| Compound | Space group | Theory | Result |
|---|---|---|---|
| ordered KSe₀.₅S₀.₅ | No. 186 | PBEsol | lowest optical phonon at the zone centre (negative if imaginary) 44.63 cm⁻¹ |
| tetragonal cesium azide | - | r2SCAN | lowest optical phonon at the zone centre (negative if imaginary) 45.04 cm⁻¹; mean electronic relative permittivity 2.544; long-wavelength refractive index (mean over directions) 1.595; birefringence (extraordinary less ordinary index) -0.171 |